CdHgZn2S3Se (space group Cm)
functional: r2SCAN+D4
remark: doubtful: it includes the strain energy of another functional's geometry
mixing energy relative to Hg2Zn2S3Se and Cd2Zn2S3Se in the Cm structure: -2.039 meV/atom